Calculated properties

[r2SCAN] ordered Hf0.5Ti0.5SnS4 [C2/m, No. 12]: heat of formation = -1.02 eV per atom